[revTPSS] PtCo2Ni (P3m1), uniaxially strained by -2.4% along [1-100]: net spin moment = 1.13 μB per atom
[LAK] LaTiO2Te (P4/mmm): net spin moment = 0.12 μB per atom
[PBE] half-Heusler CoMnSb (F-43m): net spin moment = 1.00 μB per atom; vs experimental value: saturation moment per atom 1.4 μB (C1b)
[PBE+U] Rb6FeNiO5 (Cm): net spin moment = 0.15 μB per atom